First-principles data

Crystal	System	Functional	Remark	ΔΔE_TS (covered − clean, each vs. gas phase) [eV]
reaction of adsorbed RuF₅ with adsorbed H to give adsorbed RuF₄ and adsorbed HF on Ru(0001) pre-covered with 11.8 H atoms per nm²	1.02 nm² cell	optB88-vdW//rev-vdW-DF2	the same calculation in rev-vdW-DF2 missed its lab check on clean surfaces' barriers; only an estimate, as no saddle converged; the clean surface's value is doubtful	1.57
BH₃* dissociation to BH₂* + H* on Cl/Ir(111) with 7.8 Cl atoms/nm²	1.03 nm² cell	optB88-vdW//rev-vdW-DF2	the same calculation in rev-vdW-DF2 missed its lab check on clean surfaces' barriers; the search may have missed a lower arrangement of the layer; the saddle is mainly another motion than the bond's breaking; the clean surface's value is doubtful; further bonds break past the saddle	0.96
reaction Mo(CH2CHCH2)Cp(CO)2* + O* → Mo(cyclo[CCHCHCHCH])(CH2CHCH2)(CO)2* + OH* on Mo(110) precovered with 4.6 O per nm²	1.75 nm² cell	rev-vdW-DF2	this method missed its lab check on clean surfaces' barriers; the barrier may be too high, as the path starts above the reactants' lowest state; the clean surface's cell may differ in width	1.08
reaction RhCp(CO)2* → Rh(cyclo[CCHCHCHCH])(CO)2* + H* on Rh(211) precovered with 7.3 CO per nm²	1.78 nm² cell	r2SCAN+rVV10//rev-vdW-DF2	the same calculation in rev-vdW-DF2 missed its lab check on clean surfaces' barriers; the barrier may be too high, as the path starts above the reactants' lowest state; the clean surface was searched harder than the layer; the slab's lower magnetic state isn't used	1.86